polar orthorhombic (Pca21) HfO2 with Nd on 6.25% of the cation sites and compensating vacancies on 1.56% of the O sites, Hf30Nd2O63 SQS (one configuration), (001) film strained biaxially by 0%, collective polarization reversal, o-t-o path
functional: r²SCAN
remark: not checked against measurements; the tetragonal structure is distorted
switching barrier: 64.4 meV per formula unit
energy of the reversed state relative to the start, with the dopants left in place: 34.5 meV per formula unit
spontaneous polarization (half the charge switched along c): 46.5 μC/cm²

P42/nmc-phase Hf0.5Zr0.5O2 with 6.25% La cation substitution, charge-compensated by vacancies on 1.56% of O sites, plus uncompensated vacancies on another 3.12% of O sites, zero pressure, one Hf15Zr15La2O61 SQS
functional: DFT-LDA
remark: the same calculation in r2SCAN+rVV10 missed its lab check; the tetragonal cell is distorted, and is tetragonal only on average
energy relative to the polar Pca21 phase: 2.0 meV per formula unit